| Formula | Symmetry | Case | Functional | Remark | Result |
|---|---|---|---|---|---|
| ScNi2Al | Fm-3m | (110) face, d_slab = 8.5 Å | hybrid DFT (HSE06) | - | E_vac − EF 3.87 eV |
| CaAsP2 | P-1 | - | PET-OMAD-S (machine-learned potential) | - | Voigt–Reuss–Hill shear modulus 28.56 GPa; E_Hill 72.24 GPa; polycrystalline Poisson's ratio ν (Hill average) 0.265; polycrystalline longitudinal elastic wave velocity vl 5.029 km/s; S-wave velocity of the polycrystalline material 2.845 km/s; Debye temperature ΘD from the average sound velocity 342.4 K |
| TaNb2WS8 | R3m | substitutional Cl impurity at the S site (Cl_{S}) (site 5 of 8), 1 in every 24 substituted | r²SCAN+D3(BJ) | - | electronic DOS in a window of about ±0.4 eV centered on the Fermi energy 0.487 states/eV per atom |
| Ti3Pd4 | R-3 | neutral missing Pd atom (v_{Pd}) (14-fold site), supercell size: 28 atoms, chemical potential limit: Ti-rich | r²SCAN+SOC | - | formation enthalpy 0.64 eV |
| SnB2O3F2 | P31m | Ge substituting for Sn, 1 in 8 | r²SCAN+rVV10 | - | substitution energy 0.81 eV |
| Zr3Ti3Ge2Si | P-62m | (10-10) face, d_slab = 12.1 Å | hybrid DFT (HSE06) | doubtful: it includes the strain energy of another functional's geometry | E_surf 2.33 J m⁻² |
| NbBr2I2 | Immm | substitutional Se impurity at the I site (Se_{I}) (site 1 of 2), 1 in every 16 substituted | r²SCAN+D3(BJ) | - | total spin moment ms of the cell 1 Bohr magnetons; highest spin magnetic moment among all atomic sites 0.363 Bohr magnetons |
| V2Ru3In | P4/mmm | neutral In-on-vanadium antisite (In_{V}), pure-element reservoirs, 24-atom supercell | DFT-PBEsol | - | formation enthalpy 1.11 eV |
| ordered HgS0.5Se0.5 | I-42d | neutral Hg interstitial (Hg_{i}), pure-element reservoirs, 32-atom supercell | r²SCAN+D4 | - | formation enthalpy 1.49 eV |
| Pt2PdSi4 | R-3m | - | DFT-PBEsol | - | elastic stiffness coefficient c33 352.2 GPa; elastic stiffness coefficient c44 45.72 GPa; polycrystalline Poisson's ratio ν (Hill average) 0.393; polycrystalline longitudinal elastic wave velocity vl 4.938 km/s; S-wave velocity of the polycrystalline material 2.074 km/s; Debye temperature ΘD from the average sound velocity 278.5 K |
| Zr5CuSb3 | P63/mcm | substitutional Au impurity at the Cu site (Au_{Cu}), 1 in every 4 substituted | hybrid DFT (HSE06) | - | substitution energy -0.49 eV |
| Heusler Co2MnGa | Fm-3m | substitutional Ge impurity at the Ga site (Ge_{Ga}), 1 in every 8 substituted | DFT (r2SCAN) | - | electronic DOS in a window of about ±0.4 eV centered on the Fermi energy 0.711 states/eV per atom; spin polarisation near the Fermi level 14.46 %; total spin moment ms of the cell 35.52 Bohr magnetons; highest spin magnetic moment among all atomic sites 3.089 Bohr magnetons |